Sr6Ca6SnSi5 in P-6, -1.5% biaxial strain in the (0001) plane by r²SCAN -> strain normal to the (0001) plane 0.824 %
RePdO4 in P21/c by r²SCAN -> density 8.904 g/cm³, mean distance to the nearest neighbour 1.928 Å, lattice constant a 5.477 Å, lattice constant b 4.781 Å, lattice constant c 5.256 Å, β of the conventional cell 104.9 °
Co in P4132, -4.5% biaxial strain in the (110) plane, other dimensions held by GGA-PBEsol (remark: doubtful) -> energy relative to the unstrained cell 85.82 meV/atom
TiRh2Al5 in Cm by LDA -> density of states within about 0.2 eV of the Fermi level 0.533 states/eV per atom
Ga4SbSe3 in I4/mmm by GGA-PBEsol -> density of states within about 0.2 eV of the Fermi level 0.334 states/eV per atom, shear modulus (Hill average) 31.63 GPa, Young's modulus (Hill average) 82.29 GPa, elastic constant C11 122.8 GPa, elastic constant C12 37.74 GPa, elastic constant C13 42.96 GPa
RbTeO4F in P-1 by HSE -> theoretical smallest direct gap 4.473 eV
Co4IrPtNi2Al8 in Fmm2, on the lattice of Ru4IrPtNi2Al8 by LDA -> density of states within about 0.4 eV of the Fermi level 0.595 states/eV per atom, spin polarisation near the Fermi level 0.85 %, largest spin moment on one atom 0.309 μB
Sn3TeS3Se2 in P3m1, on the lattice of Pt3TeS3Se2 by MVS -> density of states within about 0.2 eV of the Fermi level 0.052 states/eV per atom